DFT results

| Crystal | Symmetry | Case | Functional | Remark | Mean atomic volume [Å3/atom] |
|---|---|---|---|---|---|
| CoTiF6 (cobalt titanium fluoride) | Fm-3m | biaxially strained by -4.5% in the (001) plane | MACE-MPA-0 (machine-learned potential) | not the ground state | 14.2 |
| Sn4S5Se3 | Cm | biaxially strained by -1% in the (001) plane | DFT (PBEsol) | - | 24.0 |